Calculated properties

[RPBE] intermetallic LaNi7Pt56 [Fm-3m], (111) facet: ΔE_H (RPBE) = -0.40 eV, OH adsorption energy (RPBE) = -0.25 eV, energy of adsorption of H minus that of OH using the Hammer–Hansen–Nørskov revised PBE (RPBE) functional = -0.15 eV